At the DFT (PBEsol) level, a Cr substitutional on Ga in GaP (-1 charge state with 4 unpaired e⁻) (remark: rough, as its electronic state depends on the k-points; sensitive to a small gap between the defect's levels) shows a stretching force constant between Cr and P (the 3 nearest P) of 7.1 eV/Å² and a stretching force constant between Cr and P (the 4th nearest P) of 6.6 eV/Å².